Simulation summary

Task: estimate the r²SCAN result for the vacancy-H pair (V$_\text{Ga}$–H$_\text{i}$) in GaP (C3v-symmetric defect, net charge -2).
Answer: bond length r(H–P) at the defect centre (64-site cell, one-point Brillouin-zone sampling) 1.416 Å and total spin magnetic moment 0 Bohr magnetons